Formula  Symmetry  Case  Theory  Mean density of states in a window of roughly ±0.2 eV centred on E_F [states/eV per atom]  Strain energy per atom [meV per atom]  σ_uniaxial (tensile > 0) [GPa]
Zn4Cu3  I4/mmm  -1.5% uniaxial strain along [110]  DFT (PBEsol)  0.227  1.027  -1.394